{"formula": "trigonal In2Ga2Se3Te", "sg": "P3m1", "case": "neutral Te self-interstitial, 32-atom supercell, referenced to the pure elements", "xc": "PBE+D3(BJ)", "E_f [eV]": 2.16}
{"formula": "tetragonal ordered Mg0.5Zn0.5Se (110)", "sg": "P4/mmm", "case": "film thickness 8.2 Å", "xc": "PBE", "surface energy σ [J m⁻²]": 0.26}
{"formula": "cubic Cu4OSe (110)", "sg": "P-43m", "case": "film thickness 6.6 Å", "xc": "PBEsol+D3", "remark": "doubtful: it includes the strain energy of another functional's geometry", "surface energy σ [J m⁻²]": 0.75}
{"formula": "monoclinic Bi2Sb2Se3Te3", "sg": "Cm", "xc": "PBE+D3(BJ)", "calculated band gap [eV]": 0.21}
{"formula": "monoclinic MgZn5O6", "sg": "Cm", "case": "neutral interstitial Cu atom, 36 atoms per supercell", "xc": "PBEsol", "maximum change in position of a host atom [angstrom]": 1.072}
{"formula": "trigonal Ga3As2Sb", "sg": "P3m1", "case": "S-for-Sb substitution, substituted fraction x = 1/4", "xc": "PET-OMAD-S (machine-learned potential)", "substitutional energy [eV]": -0.82}
{"formula": "monoclinic Sn2Ge3SeTe4 (010)", "sg": "Cm", "case": "film thickness 4.2 Å", "xc": "PBE", "remark": "doubtful: the k-mesh, or the interpolation on it, may be too coarse", "EA [eV]": 3.87}
{"formula": "arsenopyrite FeAsS (010)", "case": "film thickness 5.6 Å", "xc": "HSE06", "remark": "doubtful", "EA [eV]": 4.34}
{"formula": "C54-TiSi2 (010)", "case": "film thickness 6.1 Å", "xc": "PBEsol", "DOS near E_F (about ±0.2 eV) [states/eV per atom]": 0.624}
{"formula": "tetragonal MgC2 (001)", "sg": "I4/mmm", "case": "film thickness 14.1 Å", "xc": "HSE06@PBE", "calculated lowest direct band-gap energy E_dir [eV]": 3.735}
{"formula": "wurtzite AlP (11-20)", "case": "film thickness 9.7 Å", "observed": "bulk AlP (phase not stated): smallest direct gap = 3.62 eV (77 K)", "xc": "WC", "calculated lowest direct band-gap energy E_dir [eV]": 1.875}
{"formula": "trigonal Ge7Si5", "sg": "P3m1", "case": "B-for-Si substitution (site 2 of 5), substituted fraction x = 1/15", "xc": "PET-OMat-S (machine-learned potential)", "substitutional energy [eV]": 0.83}